DFT results

crystal & case & functional & remark & s-projected atomic spin population (PAW sphere) [electrons] & p component of the local spin magnetization in the PAW sphere [electrons] \\
\hline
amorphous form of InGaZnO$_{4}$ & O atom (neighbours Ga at 1.83 Å (which has 4 O), Zn at 2.04 Å (4 O), Zn at 2.11 Å (4 O), In at 2.33 Å (6 O); 2.58 Å from the defect) at interstitial H (charge 0; as H on metal; nearest metals Zn at 1.7 Å, Zn at 2.7 Å, Zn at 2.8 Å, Ga at 2.9 Å and Zn at 3.0 Å) & r²SCAN & a learned potential made the glass; this form is never the stable one in HSE06 & 0.003 & 0.056 \\